According to DFT (r2SCAN), A15 Zr3Sn (space group Pm-3n) has a bulk modulus of 106 GPa.

At the DFT (r2SCAN) level, BiAlO3 (space group Pmc2_1) shows a density-of-states mass of the electrons of 0.35 mₑ, a density-of-states mass of the holes of 1.01 mₑ, an electrons' least distance to the next band, among the states near their edge of 2.07 eV, an electron mass in the lightest direction of 0.34 mₑ, an electron mass in the heaviest direction of 0.37 mₑ and a distance from the electrons' edge to the other spin's of 0.00 eV.